r2SCAN meta-GGA predicts that OsMn₃Ta₄ (Pmmm) has an energy of formation of -0.20 eV/atom.

r2SCAN meta-GGA predicts that tetragonal lanthanum vanadate (I4₁/amd) has an energy of formation of -3.29 eV/atom.

r2SCAN meta-GGA gives AlLaH₆ (R3̄m) an energy of formation of -0.43 eV/atom.

r2SCAN meta-GGA gives Li₂GeO₃ (lithium metagermanate) (Cmc2₁) an energy of formation of -2.13 eV/atom.

r2SCAN+rVV10 predicts that Pb2SiSe4 (P21/c) has an energy of formation of -0.61 eV/atom.

r2SCAN meta-GGA gives Ir₃MnY₂ (P6₃/mmc) an energy of formation of -0.81 eV/atom.

r2SCAN+U gives PdNiF₆ (R3̄) an energy of formation of -1.80 eV/atom.

r2SCAN meta-GGA predicts that Ir₇Co₃ (C2/m) has an energy of formation of 0.04 eV/atom.